Crystal, Case, Functional, Remark, E_elec(PC) rel. to isolated reactants [kJ/mol]
HF₂⁻ attack on cluster-modeled low-k organosilicate (SiF₃-CH₃) in water with Si-C bond rupture, "1 M etchant, 4 more waters treated explicitly, associative channel", ωB97M-V/SMD//B3LYP-D4, this method missed its lab check, -186.1
aqueous cleavage of the Si-O bond of Si(OH)3-OCH3 (a cluster model of deposited SiO2) by HF, "1 M etchant, 3 more waters treated explicitly, associative channel", ωB97M-V/SMD//B3LYP-D4, this method missed its lab check, -65.8